When the gas-phase reaction Mg(acac)2(NH3) → Mg(acac)2 + NH3 (acac: acetylacetonato) is calculated with PBE0-D3(BJ), the interatomic distance from magnesium to the nitrogen atom of the leaving ligand in the reactant is 2.188 Å, the summed Wiberg-Mayer bond order to the departing ligand is 0.15, the relaxed force constant of the bond that breaks is 70 N/m, the Bader charge of the leaving ligand in the reactant is 0.04 e and the unrelaxed electronic dissociation energy is 98 kJ mol⁻¹.